Computed values

Ta5VRhNi [#1], P1 order with 50% unlike pairs / DFT (r2SCAN) / mass per unit volume 14.45 g/cm^3 / mean nearest-neighbour distance 2.583 angstrom / unit-cell parameter a 7.113 angstrom / unit-cell parameter b 7.117 angstrom / unit-cell parameter c 8.736 angstrom
Ti2Si3 [#116] / DFT (r2SCAN) / mass per unit volume 3.576 g/cm^3 / mean nearest-neighbour distance 2.459 angstrom / unit-cell parameter a 5.882 angstrom / unit-cell parameter c 9.665 angstrom / mean first-shell distance ⟨R⟩ for the Ti site 2.683 angstrom
Ca8Te3SeH8 [#12] / DFT-PBEsol / mass per unit volume 3.692 g/cm^3 / mean nearest-neighbour distance 2.462 angstrom / unit-cell parameter a 10.95 angstrom / unit-cell parameter b 10.95 angstrom / unit-cell parameter c 6.526 angstrom / conventional unit-cell parameter β 114.7 °
Au2AgSb [P4/mmm] / DFT (r2SCAN) / mass per unit volume 11.91 g/cm^3 / mean nearest-neighbour distance 2.746 angstrom / unit-cell parameter a 3.978 angstrom / unit-cell parameter c 5.492 angstrom / ⟨dNN⟩ (Ag site, 6-fold coordination) 2.791 angstrom
RuNi3Cu3 [#107] / DFT-PBEsol / mass per unit volume 9.834 g/cm^3 / mean nearest-neighbour distance 2.468 angstrom / unit-cell parameter a 2.499 angstrom / unit-cell parameter c 25.30 angstrom / ⟨dNN⟩ (Ru site, 12-fold coordination) 2.600 angstrom
HfZrNb2Ga2 [#107] / DFT (r2SCAN) / mass per unit volume 8.848 g/cm^3 / mean nearest-neighbour distance 2.769 angstrom
cubic cesium lead chloride [#221], -0.5% biaxial strain in the (001) plane / DFT (r2SCAN) / mass per unit volume 4.108 g/cm^3 / mean nearest-neighbour distance 3.057 angstrom / shortest Cl–neighbor distance in the first coordination shell 2.819 angstrom / longest Cl–neighbour distance in the first coordination sphere 2.838 angstrom / perpendicular strain ε⊥ along the (001) normal 0.148 %; vs experiment: unstrained CsPbCl3 (cubic perovskite, Pm-3m): density = 4.168 g/cm³ (323 K, X-ray density)
Cs2LiMnCl6 [Fm-3m] / DFT (r2SCAN) / mass per unit volume 3.462 g/cm^3 / mean nearest-neighbour distance 2.670 angstrom / unit-cell parameter a 10.12 angstrom / ⟨dNN⟩ (Mn site, 6-fold coordination) 2.413 angstrom
fcc argon, at 6 GPa / r2SCAN+D3(BJ) / mass per unit volume 2.739 g/cm^3; vs experiment: Ar (solid, Fm-3m) at ambient pressure: density = 1.77 g/cm³ (solid)
PbZn2SSe2 [P3m1] / DFT-PBEsol / mass per unit volume 7.151 g/cm^3 / mean nearest-neighbour distance 2.645 angstrom / unit-cell parameter a 3.827 angstrom / unit-cell parameter c 19.33 angstrom / ⟨dNN⟩ (Zn site, 6-fold coordination) 2.625 angstrom
Sb2SSe2 [#164] / r2SCAN+D3(BJ) / mass per unit volume 5.452 g/cm^3 / mean nearest-neighbour distance 2.799 angstrom / unit-cell parameter a 3.971 angstrom / unit-cell parameter c 9.669 angstrom / ⟨dNN⟩ (Sb site, 6-fold coordination) 2.832 angstrom
CaPdSi2Ge [#107] / DFT (r2SCAN) / mass per unit volume 4.982 g/cm^3 / mean nearest-neighbour distance 2.571 angstrom / unit-cell parameter a 4.254 angstrom / unit-cell parameter c 10.14 angstrom / ⟨dNN⟩ (Si site, 8-fold coordination) 2.751 angstrom